Computed values

[CCSD(T)//ωB97X-D3(BJ)] gas-phase proton-transfer ligand exchange between AlH(CH3)2 and HN(CH3)2 forming AlH(N(CH3)2)(CH3) + CH4: enthalpy of reaction at 298 K = -105.1 kJ mol⁻¹